Computed values

formula, case, theory, remark, "Nb segregation energy relative to the central layer of the film, negative for favorable segregation [eV per Nb]"
freestanding (101)-oriented tetragonal ZrO2 (P42/nmc) thin film with a thickness of 6 cation layers, "bare surfaces, dopants in the topmost cation plane, 1 Nb_Zr and 1 N_O per 45 Å² cell, indexing cell 3.6 × 3.6 × 5.2 Å", one-shot HSE06 on r2SCAN+rVV10 orbitals and geometries, the same calculation in r2SCAN+rVV10 missed its lab check, -0.298